r2SCAN gives Sc3Ru2Ga4 (C2/m) an elastic constant (C11) of 173 GPa, an elastic constant (C12) of 85.3 GPa, an elastic constant (C13) of 74.7 GPa, an elastic constant (C22) of 198 GPa, an elastic constant (C23) of 88.8 GPa and an elastic constant (C33) of 195 GPa.